First-principles data

## reaction Rh(cod)(Cp)* → Rh(cyclo[CCHCHCHCH])(cod)* + H* on Rh(111) precovered with 7.6 O per nm², 1.57 nm² cell, cod: 1,5-cyclooctadiene
rev-vdW-DF2 results
remark: this method missed its lab check on clean surfaces' barriers; the layer has a lower arrangement that the search missed; the layer rearranges into a higher form than its reference, and a lower one may exist; the search may have missed a lower arrangement of the layer; any barrier to entering the layer is left out
energy of the activated complex relative to the reactant in the gas phase: -0.80 eV